First-principles data

cubic Pd₃Sn(110) on top of ζ-Fe2N-type V₂C(010); r2SCAN+rVV10; ideal work of separation (W_sep) 3.77 J/m²; closest atomic contact across the interface 2.04 Å; work function difference (Pd₃Sn minus V₂C) 0.67 eV